Calculated properties

formula, symmetry, system, theory, remark, surface energy γ [J/m^2]
Os3Sn7, No. 229, (211) face, r2SCAN, -, 1.10
BaNb2O6 (barium metaniobate), No. 55, (010) face, r2SCAN, -, 0.76
AgPtO2, No. 10, (10-1) face, r2SCAN, perhaps lowered by a distortion, 0.68
MgMn2As2, No. 164, (10-11) face, r2SCAN, -, 0.63
Sr3Ga8, No. 71, (017) face, r2SCAN, -, 0.82
Hf3SiO8, No. 121, (100) face, r2SCAN+rVV10, -, 1.80
AgCd2AlTe4, No. 82, (110) face, r2SCAN+rVV10, may be polar, 0.46
Rh4Cu, No. 166, (01-12) face, r2SCAN, -, 2.33
Ti5Sn2C3, No. 166, (01-15) face, r2SCAN, -, 1.86
ordered Mg0.2Cd0.8O, No. 156, (01-11) face, r2SCAN, may be polar, 0.98
ordered MgTe0.8S0.2, No. 82, (130) face, r2SCAN+rVV10, -, 0.58
Ag2CdSnTe4, No. 82, (100) face, r2SCAN+rVV10, perhaps lowered by a distortion, 0.47
Na2Ti3O7-type lithium trititanate, -, (100) face, r2SCAN+rVV10, -, 0.88
Zr3Cu2O, No. 213, (110) face, r2SCAN+rVV10, -, 1.93
α-zirconium monosilicide, No. 62, (001) face, r2SCAN, -, 1.89
Cu3Au-type LiAu3, -, (111) face, r2SCAN, -, 0.87